| formula | symmetry | functional | result |
|---|---|---|---|
| Ba₂LaUS₆ | No. 14 | r²SCAN+rVV10 | mean Bader charge on barium atoms 1.53 e; mean Bader charge on lanthanum atoms 1.91 e; mean Bader charge on uranium atoms 2.20 e; mean Bader charge on sulfur atoms -1.19 e |
| pyrochlore Y₂Ti₂O₇ | - | DFT-r2SCAN | mean Bader charge on yttrium atoms 2.27 e; mean Bader charge on titanium atoms 2.39 e; mean Bader charge on oxygen atoms -1.33 e |
| Li₄FeNbTe₂O₁₂ | No. 1 | r²SCAN+U | mean Bader charge on lithium atoms 0.90 e; mean Bader charge on iron atoms 1.99 e; mean Bader charge on niobium atoms 2.93 e; mean Bader charge on tellurium atoms 3.49 e; mean Bader charge on oxygen atoms -1.29 e |
| C₇H₁₃BCl₃NTi | No. 4 | r²SCAN+rVV10 | mean Bader charge on nitrogen atoms -1.57 e; mean Bader charge on hydrogen atoms 0.04 e; mean Bader charge on titanium atoms 1.92 e; mean Bader charge on boron atoms 2.05 e; mean Bader charge on carbon atoms -0.17 e; mean Bader charge on chlorine atoms -0.59 e |
| GaTh₅Se₄ | No. 87 | r²SCAN+rVV10 | mean Bader charge on gallium atoms -1.94 e; mean Bader charge on thorium atoms 1.66 e; mean Bader charge on selenium atoms -1.59 e |
| RbPdAlF₆ | No. 62 | DFT-r2SCAN | mean Bader charge on rubidium atoms 0.94 e; mean Bader charge on palladium atoms 1.34 e; mean Bader charge on aluminum atoms 2.64 e; mean Bader charge on fluorine atoms -0.82 e |
| Mn₃AlC₂ | No. 194 | DFT-r2SCAN | mean Bader charge on manganese atoms 0.78 e; mean Bader charge on aluminum atoms 0.35 e; mean Bader charge on carbon atoms -1.34 e |
| Ba₄PdZn | No. 15 | DFT-r2SCAN | mean Bader charge on barium atoms 0.80 e; mean Bader charge on palladium atoms -1.75 e; mean Bader charge on zinc atoms -1.45 e |
| Sr₂Zn₇F₁₈ | No. 2 | DFT-r2SCAN | mean Bader charge on strontium atoms 1.78 e; mean Bader charge on zinc atoms 1.51 e; mean Bader charge on fluorine atoms -0.78 e |
| BaHg₃Sb | No. 107 | r²SCAN+rVV10 | mean Bader charge on barium atoms 1.37 e; mean Bader charge on mercury atoms -0.27 e; mean Bader charge on antimony atoms -0.56 e |
| Sr₃Ni₄Cu₄ | No. 217 | DFT-r2SCAN | mean Bader charge on strontium atoms 1.31 e; mean Bader charge on nickel atoms -0.42 e; mean Bader charge on copper atoms -0.56 e |
| La₂Pt₃Zn₄Ga | No. 115 | DFT-r2SCAN | mean Bader charge on lanthanum atoms 1.64 e; mean Bader charge on platinum atoms -1.33 e; mean Bader charge on zinc atoms 0.18 e; mean Bader charge on gallium atoms -0.02 e |
| NbTeSe | R3m | r²SCAN+rVV10 | mean Bader charge on niobium atoms 1.36 e; mean Bader charge on tellurium atoms -0.54 e; mean Bader charge on selenium atoms -0.82 e |
| Sr₆PdZn | No. 163 | DFT-r2SCAN | mean Bader charge on strontium atoms 0.87 e; mean Bader charge on palladium atoms -2.65 e; mean Bader charge on zinc atoms -2.59 e |
| Ti₄IrSb₂ | No. 140 | DFT-r2SCAN | mean Bader charge on titanium atoms 1.22 e; mean Bader charge on iridium atoms -2.13 e; mean Bader charge on antimony atoms -1.39 e |
| ZnSbF₅ | No. 14 | DFT-r2SCAN | mean Bader charge on zinc atoms 1.54 e; mean Bader charge on antimony atoms 2.28 e; mean Bader charge on fluorine atoms -0.76 e |
| ordered In₀.₅Ga₀.₅Se₀.₅S₀.₅ | No. 156 | r²SCAN+rVV10 | mean Bader charge on indium atoms 0.77 e; mean Bader charge on gallium atoms 0.86 e; mean Bader charge on selenium atoms -0.75 e; mean Bader charge on sulfur atoms -0.89 e |
| Ti₆AuZn | No. 200 | DFT-r2SCAN | mean Bader charge on titanium atoms 0.70 e; mean Bader charge on gold atoms -2.53 e; mean Bader charge on zinc atoms -1.67 e |
| LiAc₂NbO₆ | No. 14 | DFT-r2SCAN | mean Bader charge on lithium atoms 0.91 e; mean Bader charge on actinium atoms 2.29 e; mean Bader charge on niobium atoms 2.79 e; mean Bader charge on oxygen atoms -1.38 e |
| Ta₂CoRhGe₂ | No. 6 | DFT-r2SCAN | mean Bader charge on tantalum atoms 1.44 e; mean Bader charge on cobalt atoms -0.92 e; mean Bader charge on rhodium atoms -1.31 e; mean Bader charge on germanium atoms -0.33 e |
| Rb2CoV2O7 | P-421m | r²SCAN+U | mean Bader charge on rubidium atoms 0.89 e; mean Bader charge on cobalt atoms 1.43 e; mean Bader charge on vanadium atoms 2.26 e; mean Bader charge on oxygen atoms -1.10 e |
| ThMn2Ge2 | I4/mmm | DFT-r2SCAN | mean Bader charge on thorium atoms 1.66 e; mean Bader charge on manganese atoms 0.40 e; mean Bader charge on germanium atoms -1.23 e |
| W9CoAl3C3 | P63/mmc | DFT-r2SCAN | mean Bader charge on tungsten atoms 0.23 e; mean Bader charge on cobalt atoms -2.17 e; mean Bader charge on aluminum atoms 1.83 e; mean Bader charge on carbon atoms -1.80 e |
| FeWO3F2 | Cmcm | r²SCAN+U | mean Bader charge on iron atoms 1.60 e; mean Bader charge on tungsten atoms 3.25 e; mean Bader charge on oxygen atoms -1.09 e; mean Bader charge on fluorine atoms -0.78 e |